{"compound": "ScBiSe3", "space_group": "P2_1/m", "method": "derived from AMSET without the carriers' screening of phonons (r²SCAN's bands fitted to HSE06's, with spin-orbit coupling), and from the phonons' Boltzmann equation (r²SCAN+rVV10)", "peak n-type ZT at 600 K with the lattice thermal conductivity scaled from 300 K": 0.196}
{"compound": "MgZr3", "space_group": "Pm-3n", "method": "DFT-r2SCAN", "computed bandgap [eV]": 0.00}
{"compound": "manganese(II) metasilicate clinopyroxene", "method": "Boltzmann equation in r²SCAN+U", "remark": "without scattering by spins", "lattice thermal conductivity anisotropy κ_max/κ_min at room temperature (r2SCAN+U)": 2.15, "r2SCAN+U phonon thermal conductivity at room temperature in the direction of poorest heat conduction [W/(m·K)]": 2.69, "directionally averaged κ_L at room temperature (BTE, r2SCAN+U) [W/(m·K)]": 3.76}
{"compound": "A15 AuV3", "system": "(100)-oriented surface", "method": "DFT-r2SCAN", "surface energy [J/m²]": 2.35}